{"formula": "Al2FeSe4", "sg": "I-4", "xc": "r2SCAN", "nearest neighbours (Al–Se) [Å]": 2.40, "nearest neighbours (Fe–Se) [Å]": 2.47}